First-principles data

In2Al5BN8 (P3m1) | PW91 | calculated band gap 0.9 eV
Sn2BiTaO6 (R-3, #148), on the lattice of Pb2BiTaO6 | PBE0@PBE | calculated band gap 3.8 eV